ωB97M-V/SMD//B3LYP-D4 with no outer waters predicts that the aqueous conversion of [Mg(C5H7O2)(OH)(H2O)3] (octahedral, singlet, ligand bound by 2 carbonyl O) to [Mg(C5H7O2)(OH)(H2O)2] (trigonal bipyramidal, singlet, ligand bound by 2 carbonyl O) (balanced by liquid water; ligand, in any protonation state: acetylacetonate) (remark: not checked against measurements) has a ΔG⦵ at 25 °C of 1.7 kJ mol⁻¹.

r2SCAN meta-GGA gives a Zn dopant on a Ga site complexed with an interstitial Li atom in beta-gallium sesquioxide (global-minimum configuration found for each charge state) (remark: not checked against measurements) a relaxation volume in charge state +1 with the Fermi level at the valence band maximum of 8.6 Å³ and a relaxation volume ΔV$_{rel}$ of the +1 charge state, Fermi energy at the conduction band edge of 15.9 Å³.

RPBE on rescaled r2SCAN geometries gives decohesion between adjacent (100) planes in hafnium(IV) carbide in Fm$\bar{3}$m (separated between two adjacent mixed Hf–C layers, originally 2.32 Å apart) (remark: not checked against measurements) a relaxed work of separation W$_{sep}$ in the 1×1 surface cell (both surfaces combined) of 3.06 J m-2, an unrelaxed work of separation (both surfaces combined) of 3.27 J m-2 and a critical stress σ$_c$ for rigid cleavage, estimated at the r²SCAN peak-stress opening of 26.8 GPa.

DD-PBE0 on HSE06 geometries predicts that a Co dopant on a Mg site in magnesium monoxide (charge +2, spin 1/2, about D3d symmetry, nucleus: O with 6 Mg at 2.09 to 2.12 Å, 3.62 Å from the atom with the most spin, mean of 6 alike) has an isotropic part of the ¹⁷O hyperfine tensor of -0.32 MHz, an electron–nuclear dipolar coupling constant T for ¹⁷O (A∥ = A$_{iso}$ + 2T) of -0.28 MHz, a ¹⁷O nuclear quadrupole coupling e²Qq/h of -0.03 MHz and a spin-up minus spin-down electron count in the atom's Voronoi cell of 0.001 electrons.

HSE06 on r2SCAN geometries gives an O atom (bonded to 2 In and 1 Ga at 1.89 to 2.09 Å) in amorphous indium gallium oxide with an atomic In:Ga ratio of 1:2 (undefected host, quenched structure no. 5) (remark: such values missed their lab check; a learned potential made the glass) a ¹⁷O NMR quadrupolar coupling parameter C_Q of 5.95 MHz.

r2SCAN+rVV10 gives the band of the bend of OH bonded to Si (one mode per cell) at the reacting site before the step Hf-O-H* + GaMe3 → Hf-O-GaMe2* + CH4 (earlier: HfCl4 binds at O-H and loses Cl as HCl, then H2O replaces the grafted group's Cl with OH, releasing HCl (three times)) on α-cristobalite SiO2(101) with 4.9 single silanols per nm² (1.6 nm² cell) (remark: such values missed their lab check in r2SCAN+rVV10) a harmonic frequency of 1087 1/cm and a harmonic vibrational frequency upon H-to-D isotopic substitution of 808 1/cm.

DLPNO-CCSD(T)/CBS//B3LYP-D4 plus ωB97M-V/SMD solvation gives Si-H cleavage, Si(CH$_3$)$_3$-H cluster for H-rich SiC or SiCO, HF$_2$⁻, aqueous (microsolvated by 3 additional H2O, c(etchant) = 1 mol/L, direct path without an adduct) (remark: this method missed its lab check) a G(reactant complex) − G(separated reactants) at 25 °C of 28.5 kJ mol⁻¹, a free energy barrier measured from the isolated reactants at 25 °C for forming Si–F and breaking Si–H with H transfer of 103.4 kJ mol⁻¹ and a Gibbs free energy of the product complex relative to the separated reactants at 25 °C of -57.8 kJ mol⁻¹.

r2SCAN meta-GGA predicts that P21/c ZrO$_2$ with 3.12% of the cations replaced by Ge and 3.12% by Ce (zero pressure, one Zr$_{30}$GeCeO$_{64}$ SQS) (remark: not checked against measurements) has a pseudocubic lattice parameter, shortest axis of 5.163 angstrom, an intermediate edge length of the pseudocubic cell of 5.194 angstrom and a long-axis lattice parameter of the pseudocubic cell of 5.372 angstrom.